Computed values

When inverse Heusler Fe2CoGa is calculated with r2SCAN, the ρ is 8.49 g/cm³, the energy above the lowest-energy combination of other phases is 69 meV per atom, the atomization energy per atom is 4.34 eV per atom and the density of states at the Fermi level is 0.69 per eV per atom.
We ran r2SCAN+U on BaLaCoO4 (space group C2/m, monoclinic) and found that its ρ is 6.80 g/cm³.
We ran PBE on DyAsO4 (space group I41/amd) and found that its ρ is 6.18 g/cm³ and its energy above the lowest-energy combination of other phases is -190 meV per atom.
When KCuHfTe2S (space group Cmcm, orthorhombic) is calculated with r2SCAN+rVV10, the ρ is 6.18 g/cm³ and the atomization energy per atom is 4.37 eV per atom.
We ran r2SCAN+U on GdMn3V4O12 (space group Im-3) and found that its ρ is 5.78 g/cm³ and its energy above the lowest-energy combination of other phases is 38 meV per atom.
We ran r2SCAN+U on CuCoF6 (space group Imma, orthorhombic) and found that its ρ is 3.10 g/cm³ and its energy above the lowest-energy combination of other phases is 28 meV per atom.
When Mn5O8 (C2/m) is measured, the density is 4.85 g/cm³ (monoclinic, 293 K). We ran r2SCAN+U on Mn5O8 (space group C2/m) and found that its ρ is 4.89 g/cm³ and its energy above the lowest-energy combination of other phases is -6 meV per atom.
When CdVF6 (space group R-3) is calculated with r2SCAN, the ρ is 4.20 g/cm³, the energy above the lowest-energy combination of other phases is -19 meV per atom and the atomization energy per atom is 4.27 eV per atom.